Computed values

Crystal & Case & Functional & Remark & Result \\
\hline
(-111)-oriented monoclinic HfO2 with a hydroxylated surface holding 2.3 terminal OH, 2.3 bridged OH and 2.3 H2O per square nanometre & C atom (in C4H12NSi; bonded to 2 H, N and C; C-N 1.48 Å, C-C 1.52 Å) of the adsorbed product of the step O-H* + SiH2(NEt2)2 → O-SiH2(NEt2)* + HNEt2, coverage 0.76 per nm² & PBEsol ΔSCF on r²SCAN+rVV10 geometries & not checked against measurements; the product may have lower forms & core-level C 1s binding-energy shift (relative to C bonded to 2 H, N and C in gaseous SiH2(NEt2)2) -0.47 eV \\
OSiMe3- and OH-terminated amorphous SiO2 (2.1 and 2.1 per nm², respectively) & C atom (in C7H6O; bonded to H and 2 C; one of 5 alike) of reacted benzaldehyde (turned into C8H9O (with CH3 from the slab, on Si)), coverage 0.69 per nm² & HSE06 ΔSCF on r²SCAN+rVV10 geometries & not checked against measurements; one small patch, and a learned potential made the glass; the surface is metastable, as it has a lower form; other products may be lower & core-level C 1s binding-energy shift (relative to C bonded to H and 2 C in gaseous benzaldehyde, a mean over 5 such atoms) -1.47 eV \\
pristine Ru(0001) & C atom (bonded to H and 2 C, and to Ru of the surface; one of 4 alike) of intact adsorbed RuCp2, coverage 0.99 per nm² & PBEsol ΔSCF on r²SCAN+rVV10 geometries & not checked against measurements; partly dissociated, with a bond stretched by over 18% & core-level C 1s binding-energy shift (relative to C bonded to H, 2 C and Ru in gaseous RuCp2, after adding the adsorbate-free surface's work function) -0.80 eV \\